Calculated properties

When O/Ir(1 ML)/Rh(111) is calculated with the mean of r2SCAN and BEEF-vdW, the O chemisorption energy at 1/4 ML is -1.56 eV, the ΔWF at 1/4 ML coverage is 0.27 eV and the energy of surface–subsurface layer interchange in the presence of chemisorbed O is -0.23 eV atom⁻¹.

When oxygen on a monolayer of Al on Zn on Al(111) at -2% strain is calculated with the mean of r2SCAN and BEEF-vdW, the O chemisorption energy at 1/4 ML is -4.51 eV, the ΔWF at 1/4 ML coverage is 0.03 eV and the energy of surface–subsurface layer interchange in the presence of chemisorbed O is 1.1 eV atom⁻¹.

When O adsorbed on a Ru/Pd/Ru(0001) sandwich structure strained by -2% is calculated with the mean of r2SCAN and BEEF-vdW, the O chemisorption energy at 1/4 ML is -2.93 eV and the energy of surface–subsurface layer interchange in the presence of chemisorbed O is 0.20 eV atom⁻¹.

When oxygen on a monolayer of Al on Ir(111) is calculated with the mean of r2SCAN and BEEF-vdW, the O chemisorption energy at 1/4 ML is -4.90 eV, the wavenumber of the perpendicular mode of adsorbed O at 1/4 ML is 482 cm⁻¹ and the energy of surface–subsurface layer interchange in the presence of chemisorbed O is 1.3 eV atom⁻¹.